Calculated properties

At the PBEsol level, the band of the wag of OH2 bonded to Mg (mixed with the rock of OH2 bonded to Mg; skeletal bend at Si bonded to four O; one mode per cell) at the reacting site before the step Mg-O-H* + HfCl4 → Mg-O-HfCl3* + HCl (earlier: MgCp2 binds at O-H and loses Cp as CpH, then H2O replaces the grafted group's Cp with OH, releasing CpH) on α-cristobalite SiO2(101) with 4.9 single silanols per nm² (1.6 nm² cell) (remark: not checked against measurements; other bonds also changed, which the equation doesn't show; rough, from few k-points) shows an infrared band strength per cell, summed over the two in-plane axes of 2.4 km/mol.